DFT results

## surface reaction CHCHCHCHCCHC(ads) + O(ads) → CCHCHCHCCHC(ads) + OH(ads) on Rh(111)
harmonic transition-state theory on r²SCAN+rVV10//rev-vdW-DF2 results
remark: the same calculation in rev-vdW-DF2 missed its lab check on barriers; the slab's lower magnetic state isn't used
log10 of the forward rate constant in s⁻¹ (200 °C, per site at unit coverages): -0.8
log10 of the forward rate constant in s⁻¹ (300 °C, per site at unit coverages): 1.7
log10 of the forward rate constant in s⁻¹ (400 °C, per site at unit coverages): 3.5
log10 of the backward rate constant in s⁻¹ (300 °C, per site at unit coverages): 1.2

## bond scission of adsorbed CH2CC that gives CHCC* and H* on ruthenium (10-15)
harmonic transition-state theory on RPBE//rev-vdW-DF2 results
log10 of the forward rate constant in s⁻¹ (200 °C): 4.9
log10 of the forward rate constant in s⁻¹ (300 °C): 6.4
log10 of the forward rate constant in s⁻¹ (400 °C): 7.5
log10 of the backward rate constant in s⁻¹ (300 °C, per site at unit coverages): 6.8

## *MoF2 → *MoF + *F on Mo(110) predosed with nitrogen to 8.0 atoms nm⁻², lateral cell area: 1.12 nm²
harmonic transition-state theory on RPBE//rev-vdW-DF2 results
remark: the surface itself rearranges; only an estimate, as no saddle converged
log10 of the forward rate constant in s⁻¹ (200 °C): 9.5
log10 of the forward rate constant in s⁻¹ (300 °C): 10.0
log10 of the forward rate constant in s⁻¹ (400 °C): 10.4
log10 of the backward rate constant in s⁻¹ (300 °C, per site at unit coverages): 12.9

## bond scission of adsorbed CH2CH(O)CHC that gives CHCH(O)CHC* and H* on iridium (111)
harmonic transition-state theory on r²SCAN+rVV10//rev-vdW-DF2 results
remark: the same calculation in rev-vdW-DF2 missed its lab check on barriers
log10 of the forward rate constant in s⁻¹ (200 °C): 6.9
log10 of the forward rate constant in s⁻¹ (300 °C): 8.0
log10 of the forward rate constant in s⁻¹ (400 °C): 8.8
log10 of the backward rate constant in s⁻¹ (300 °C, per site at unit coverages): 9.6